Calculated properties

crystal  symmetry  functional  cell volume per atom [Å^3/atom]
AlTeSe  P1  LDA  24